yttrium indium oxide (Y6In2O) [#225] by r2SCAN meta-GGA -> perceptual lightness L* 78, redness (a*) -4, yellowness (b*) 11, C* value in CIELAB color space 11
tantalum indium aluminum carbide (Ta4InAlC2) [#187] by r2SCAN meta-GGA -> perceptual lightness L* 71, redness (a*) 4, yellowness (b*) -2, C* value in CIELAB color space 4
silver gold silicide (Ag2Au6Si) [#189] by r2SCAN meta-GGA -> perceptual lightness L* 87, redness (a*) -1, yellowness (b*) 11, C* value in CIELAB color space 11
zirconium tungsten carbide (Zr2W2C3) [#12] by r2SCAN meta-GGA -> perceptual lightness L* 75, redness (a*) -2, yellowness (b*) 2, C* value in CIELAB color space 3
Ag2 B1 S4 Sr1 [#121] by r2SCAN meta-GGA -> perceptual lightness L* 40, redness (a*) 6, yellowness (b*) -10, C* value in CIELAB color space 12
As1 Sc4 Se4 [#87] by r2SCAN meta-GGA -> perceptual lightness L* 65, redness (a*) -7, yellowness (b*) 4, C* value in CIELAB color space 8
lanthanum indium antimonide (La6In5Sb) [#71] by r2SCAN meta-GGA -> perceptual lightness L* 81, redness (a*) 0.00, yellowness (b*) 6, C* value in CIELAB color space 6
Hf2ZrNbO [P4/mmm] by r2SCAN meta-GGA -> perceptual lightness L* 81, redness (a*) 0.00, yellowness (b*) 6, C* value in CIELAB color space 6
ScNi9Ge2 [P4/mmm] by r2SCAN meta-GGA -> perceptual lightness L* 83, redness (a*) 0.00, yellowness (b*) 9, C* value in CIELAB color space 9
Ir2TiSn intermetallic [#139] by r2SCAN meta-GGA -> perceptual lightness L* 77, redness (a*) 1, yellowness (b*) -3, C* value in CIELAB color space 3
titanium nickel silicide (Ti4NiSi) [#124] by r2SCAN meta-GGA -> perceptual lightness L* 77, redness (a*) 4, yellowness (b*) 0.00, C* value in CIELAB color space 4
YZnIn6 [P4/mmm] by r2SCAN meta-GGA -> perceptual lightness L* 92, redness (a*) -1, yellowness (b*) 1, C* value in CIELAB color space 1
IrS2 [C2/m] by r2SCAN meta-GGA -> perceptual lightness L* 70, redness (a*) -1, yellowness (b*) -3, C* value in CIELAB color space 3
SrScPt intermetallic [#129] by r2SCAN meta-GGA -> perceptual lightness L* 76, redness (a*) 6, yellowness (b*) 16, C* value in CIELAB color space 17
SrCa2Mg intermetallic [#123] by r2SCAN meta-GGA -> perceptual lightness L* 87, redness (a*) 0.00, yellowness (b*) 14, C* value in CIELAB color space 14
Cl5 I1 [#6] by r2SCAN+rVV10 -> perceptual lightness L* 50, redness (a*) -3, yellowness (b*) 1, C* value in CIELAB color space 3
La2Mg4NiIr intermetallic [#38] by r2SCAN meta-GGA -> perceptual lightness L* 80, redness (a*) -1, yellowness (b*) 2, C* value in CIELAB color space 2
MnIrO4 [Cmmm] by r2SCAN+U -> perceptual lightness L* 67, redness (a*) -2, yellowness (b*) -2, C* value in CIELAB color space 3
LaCoAl intermetallic [#14] by r2SCAN meta-GGA -> perceptual lightness L* 75, redness (a*) 0.00, yellowness (b*) 1, C* value in CIELAB color space 1
magnesium palladium arsenide (MgPd7As2) [#139] by r2SCAN meta-GGA -> perceptual lightness L* 80, redness (a*) 3, yellowness (b*) 3, C* value in CIELAB color space 5
scandium cobalt boride (ScCo3B2) [#191] by r2SCAN meta-GGA -> perceptual lightness L* 77, redness (a*) 2, yellowness (b*) 6, C* value in CIELAB color space 6
Mg2PdAl3 intermetallic [#194] by r2SCAN meta-GGA -> perceptual lightness L* 86, redness (a*) 1, yellowness (b*) 1, C* value in CIELAB color space 1
BaRuIn3 [Pm-3m] by r2SCAN meta-GGA -> perceptual lightness L* 74, redness (a*) 0.00, yellowness (b*) 3, C* value in CIELAB color space 3
NdAu2In4 intermetallic [#62] by r2SCAN meta-GGA -> perceptual lightness L* 84, redness (a*) 0.00, yellowness (b*) -2, C* value in CIELAB color space 2